B2O6RbTa in Cmcm | r2SCAN | density 4.38 g/cm³ | energy above the lowest-energy combination of other phases 67 meV/atom | cohesive energy 6.53 eV/atom
HfRe2 in P6_3/mmc | r2SCAN | modulus of rigidity (G) 79 GPa | modulus of elasticity 216 GPa
B2CV2 in R-3m | r2SCAN | K0 291 GPa
Ba2CdIScTe4 in Cmc2_1 | r2SCAN | E_form -1.5 eV/atom
CsGdZnTe3 in Cmcm | r2SCAN | largest atomic magnetic moment 7.02 μ_B | magnetisation μ0M 0.00 T | energy gain of the FM state over the most stable alternative spin configuration -2 meV per magnetic atom
Cr3Fe2LiO8 in R-3m | r2SCAN | density 4.78 g/cm³ | energy above the lowest-energy combination of other phases -10 meV/atom | cohesive energy 5.34 eV/atom
BaF12P2 in P-42_1m | r2SCAN+rVV10 | E_form -3.2 eV/atom
CuNa4O4 in P-1 | r2SCAN | net spin moment 0.0 μ_B/atom
AlCdCsTe3 in P1 | r2SCAN | net spin moment 0.0 μ_B/atom
FeLiO2 in Pnnm, transition: Néel | r2SCAN+U fit to orders, Monte Carlo | antiferromagnetic ordering temperature T_N by total-energy mapping 604 K [experiment: FeLiO2 (tetragonal, I41/amd): Néel temperature 315 K (approximate)]
NiVN in P4/nmm | r2SCAN | modulus of rigidity (G) 125 GPa | modulus of elasticity 315 GPa
S3SnTl2 in Pnma | HSE06 | computed direct gap Eg^dir 1.65 eV [experiment: S3SnTl2 (monoclinic, C2/m): band gap 1.44 eV]